formula & symmetry & functional & absorption of a small sphere in water (400 to 700 nm) [μm²/μm³] & absorption of a small sphere in water (700 to 1350 nm) [μm²/μm³] \\
\hline
Y2ScRh4Ge3 & P-4m2 & r2SCAN & 15 & 6.7 \\